According to DFT (PBE), ScInF6 (space group P-31c) has a crystal density of 3.74 g cm⁻³, an energy relative to competing phases of 20 meV/atom and a cohesive energy of the solid of 4.88 eV/atom.
At the DFT (r2SCAN) level, MgAl7P7Te (space group Pmc21) shows a magnetic moment per atom of 0.00 μ_B/atom.
At the DFT (PBE) level, NdCuGa (space group Pnma) (remark: 4f levels left out) shows a calculated electronic band gap of 0.00 eV.
According to DFT (PBE), UHfTa2C4 (space group R-3m) has an atomic volume of 12.3 Å³/atom.